| crystal | symmetry | system | functional | remark | result |
|---|---|---|---|---|---|
| amorphous Fe74B15Zr11 | - | - | DFT (r2SCAN) | a learned potential made the glass; the density missed its lab check | Young's modulus 141.859 GPa; mean coordination by solid-angle shells 12.175; mean bond length by solid-angle shells 2.573 Å |
| glassy Sb33Se45Te22 | - | - | r2SCAN with HSE06's shift | - | theoretical Tauc gap 1.202 eV; refractive index at 1550 nm 3.419 |
| Hf2AuC | P6_3/mmc | - | DFT (r2SCAN) | - | field gradient Vzz (Hf) 3.25 ×10²¹ V/m²; quadrupole coupling size (Hf) 265 MHz; highest NQR line (Hf) 56.8 MHz; field gradient Vzz (Au) -43.1 ×10²¹ V/m²; field gradient's asymmetry (Au) 0.00 |
| TaPt3 | P6_3/mmc | - | DFT (r2SCAN) | - | field gradient Vzz (Pt) 8.81 ×10²¹ V/m²; field gradient's asymmetry (Pt) 0.35 |
| La2SnO2S3 | Pnma | positive charge carriers (holes) | r2SCAN + SOC | - | highest power factor over relaxation time (300 K) 7.7 ×10¹⁰ W/(m K² s); highest power factor over relaxation time (600 K) 18 ×10¹⁰ W/(m K² s); highest power factor over relaxation time (900 K) 24 ×10¹⁰ W/(m K² s) |
| Ni2Pd6Cu | Fmmm | - | DFT (r2SCAN) | - | quadrupole coupling size (Cu) 3.90 MHz; highest NQR line (Cu) 2.08 MHz |
| ErBi2O4I | P4/mmm | - | hybrid DFT (HSE06) | 4f levels left out | theoretical band gap with spin-orbit coupling 1.78 eV; theoretical least direct gap with spin-orbit coupling 2.04 eV |
| Fe2Ga3 | P-3m1 | - | r2SCAN + SOC | - | magnetic anisotropy constant 1.26 MJ/m³; magnetic anisotropy energy 0.29 meV per magnetic atom |
| IrMoTe4 | P1 | - | r2SCAN+rVV10 | - | formation energy -0.26 eV/atom |
| La2MnAuC | P4/mmm | Au-197 Mossbauer data | DFT (r2SCAN) | - | quadrupole splitting (Au) 0.74 mm/s; field gradient Vzz (Au) 7.02 ×10²¹ V/m²; field gradient's asymmetry (Au) 0.00 |
| Ti5Ru4Ir | P4/mmm | - | DFT (r2SCAN) | - | field gradient Vzz (Ir) -12.1 ×10²¹ V/m²; field gradient's asymmetry (Ir) 0.00; quadrupole coupling size (Ir) 239 MHz; highest NQR line (Ir) 120 MHz |
| RuSe2 | Pa-3 | on the r2SCAN structure | G0W0@r2SCAN | - | theoretical least direct gap 1.00 eV |
| FrHgF5 | Imma | - | DFT (r2SCAN) | - | field gradient Vzz (Hg) -29.8 ×10²¹ V/m²; field gradient's asymmetry (Hg) 0.05; quadrupole coupling size (Hg) 279 MHz; highest NQR line (Hg) 140 MHz |
| PtAg4Au | C2/m | - | DFT (r2SCAN) | - | field gradient Vzz (Pt) -3.69 ×10²¹ V/m²; field gradient's asymmetry (Pt) 0.08; field gradient Vzz (Au) -13.4 ×10²¹ V/m²; field gradient's asymmetry (Au) 0.13; quadrupole coupling size (Au) 177 MHz; highest NQR line (Au) 88.7 MHz |
| VSb2 | I4/mcm | - | DFT (r2SCAN) | The state that began with all its spins parallel has moments of quite other sizes, and lies 68 meV per spin above this order in r2SCAN, which is far less than in the model. So its spins don't follow the model, and none of these values can be relied on | Neel temperature 763 K; mean field temperature 896 K; Curie Weiss temperature -663 K; magnon bandwidth 298 meV; fastest magnon speed 130 km/s |
| Sr3BN3 | P4/mmm | interstitial B | hybrid DFT (HSE06) | further charges may be stable | transition level above valence band (+3/+2) 1.22 eV; transition level below conduction band (+3/+2) 0.11 eV; transition level above valence band (+2/+1) 1.28 eV; transition level below conduction band (+2/+1) 0.05 eV; transition level above valence band (+1/0) 1.31 eV; transition level below conduction band (+1/0) 0.01 eV |